Calculations on Cd₃Zn₂Se₂Te₃ (R3m) (biaxially strained by +1.5% in the (0001) plane, cell otherwise fixed) with HSE06 yield a mean distance to the nearest neighbour of 2.661 Å, a shortest distance from Se to its first shell of neighbours of 2.481 Å and a longest distance from Se to its first shell of neighbours of 2.713 Å.